NbW4Mo5 in P4/mmm, neutral Mo-on-Nb antisite, 40-atom cell, from the pure elements | vdW-DF2 (remark: doubtful: it includes the strain energy of another functional's geometry) | formation energy E_f 0.11 eV
CoPd2Ni in No. 65, nickel-site zinc (ZnNi), 1 in every 8 substituted | GGA-PBEsol | substitutional energy -0.94 eV